Computed values

When the (100) surface of SrLaAgSe3 (P21/m) (22.9 Å film) is calculated with DFT-LDA, the calculated lowest direct band-gap energy E_dir is 1.029 eV.

When a gallium-on-indium substitution in D019 Ni3In (on 1 of 6 sublattice sites) is calculated with HSE06 hybrid DFT, the DOS within ~0.4 eV of EF is 0.277 states/eV per atom, the spin polarization P close to the Fermi level is -15.17 %, the net μ_spin per cell is 12.24 μ_B and the largest on-site spin moment is 0.870 μ_B.